rutile GeO2 (#136), (001)-oriented surface, 5.8 Å thick film / DFT-PBEsol / ionization energy: 8.2 eV
MgCdZn2S4 (P3m1), (11-20) surface, 9.8 Å film / HSE06@PBE / ionization energy: 6.7 eV
Hf2ZrS6 (R-3), sheet, 2 layers / HSE06@PBE / ionization energy: 6.9 eV
monoclinic GaAlO3 (#12), (001)-oriented surface, 22.2 Å thick film / DFT-PBEsol / ionization energy: 6.7 eV
In4Te3S, two-dimensional structure / DFT-PBEsol (remark: doubtful) / ionization energy: 5.2 eV
Ge3SSeTe (#156), (11-20)-oriented surface, 9.9 Å thick film / DFT-HSE06 / ionization energy: 4.9 eV
Ge2PBr, neutral P on the Br site (PBr) in a sheet, biaxial strain ε∥ = +2%, cell size 32 atoms / HSE06@PBE (remark: doubtful) / ionization energy: 5.6 eV
HfZrNi2Sn2 (#160), (11-20)-oriented surface, 4.2 Å thick film / DFT-PBE / ionization energy: 3.9 eV
InGa2Al2Sb5 (#160), (11-20)-oriented surface, 6.6 Å thick film / DFT-PBE / ionization energy: 4.6 eV
CaAl2Si2 (P-3m1), (11-20) surface, 4.2 Å film / DFT-PBE / ionization energy: 4.4 eV
Al5PAs4 (#119), (100)-oriented surface, 8.0 Å thick film / DFT-HSE06 / ionization energy: 5.9 eV
Al4AsSb3 (#8), (010)-oriented surface, 8.6 Å thick film / DFT-PBEsol / ionization energy: 5.0 eV